Calculated properties

Task: estimate the rev-vdW-DF2//r²SCAN+rVV10 result for the etch step F2(g) → F (on a further Si) + F (on its neighbour Ge and a further Si), with the surface's Ge-Si parted (the first reaction of F2 near the Si-Ge dimer bond of (*Ge)2(*GeF)SiF; Ge in place of three of the site's Si neighbours) on Si(100)(2×1)-F, one F atop each dimer atom (1.18 nm² supercell) (remark: r2SCAN+rVV10 missed its lab check on barriers; another bond may react more easily).
Answer: barrier height measured from the adsorbed state 0.03 eV, TS energy relative to separated reactants -0.07 eV, activation barrier in the reverse direction 5.55 eV and overall energy barrier (largest energy rise from any state to any later state) 0.03 eV

Q: What does ωB97M-V//r²SCAN+rVV10 with a CCSD(T) cluster correction give for the etch step (*O)Si(CH3)3 + HF(g) → *OH + SiF(CH3)3(g) (HF breaking the last Si-O back bond) on α-cristobalite SiO2(101) with surface densities of 2.4 × 10^14 cm⁻² OSiMe3 and 2.4 × 10^14 cm⁻² OH (1.63 nm² supercell) (remark: r2SCAN+rVV10 missed its lab check on barriers)?
A: The barrier height measured from the adsorbed state is 1.40 eV, the TS energy relative to separated reactants is 0.91 eV and the reverse reaction barrier with the products still adsorbed is 1.69 eV.

Task: estimate the HSE06-D3(BJ)//r²SCAN+rVV10 with a CCSD(T) cluster correction result for the etch step (*N)2(*NH)Si(CH3) + HF(g) + H2O(g) → (*N)2(*NH)SiF + CH4(g) + H2O(g) (HF replacing CH3, with H2O as the proton's relay) on β-Si3N4(0001) surface with 6.0 NH2 groups and 6.0 NH groups per nm² (cell area 1.50 nm²) (remark: r2SCAN+rVV10 missed its lab check on barriers).
Answer: barrier height ΔE‡ above the adsorbed pre-reaction complex 2.46 eV, barrier height relative to the separated reactants 1.31 eV and reverse barrier from an intermediate 3.58 eV

Q: What does optB88-vdW//r²SCAN+rVV10 give for the reaction Ru(chd)(CO)3 → C9H7O3Ru* + H* (by C-H scission, on the surface's metal atoms; Ru(chd)(CO)3 = tricarbonyl(1,3-cyclohexadiene)ruthenium) at a full inhibitor layer of acetylacetone (enol) (bound by Hacac → C5H7O2* + ½ H2; 3.4 per nm²) on bare TiN(100) slab (surface cell area 1.78 nm²) (remark: not checked against measurements; from a constrained structure, not a true saddle; its electronic state is in doubt)?
A: The barrier height measured from the adsorbed state is 5.29 eV.

Q: What does RPBE//r²SCAN+rVV10 give for the reaction SiH3(g) + H* → SiH4(g) (abstraction by a radical) at a surface Ge atom next to Ge on (2×1) phase of H-covered Si(001) (2.36 nm² supercell) (remark: r2SCAN+rVV10 missed its lab check on barriers)?
A: The ΔE‡ (from the adsorbed state) is 0.07 eV, the transition state energy with respect to the isolated reactants is 0.26 eV, the reverse activation barrier measured from the adsorbed final state is 0.94 eV and the overall barrier height, largest energy difference between any state and a later, higher one, counting desorption is 0.26 eV.

Task: estimate the ωB97M-V//r²SCAN+rVV10 result for the reaction ZrCl4 → ZrCl3* + Cl* (dissociative adsorption) on adsorbate-free monoclinic HfO2(-111) (1.31 nm² supercell) (remark: r2SCAN+rVV10 missed its lab check on barriers).
Answer: ΔE‡ (from the adsorbed state) 0.47 eV, transition state energy with respect to the isolated reactants -3.22 eV and ΔE‡_rev 0.19 eV

Q: What does r²SCAN+rVV10 give for the reaction O-H* + SiH2Cl2 → O-SiH2Cl* + HCl (first ligand exchange) on hydroxylated α-Al2O3 substrate, (0001) face, bridging OH site density 15.3 nm⁻² (1.37 nm² supercell) (remark: this method missed its lab check on barriers)?
A: The ΔE‡ (from the adsorbed state) is 0.32 eV, the transition state energy with respect to the isolated reactants is -0.24 eV, the reverse barrier (from the adsorbed state) is 0.27 eV and the overall barrier height, largest energy difference between any state and a later, higher one, counting desorption is 0.67 eV.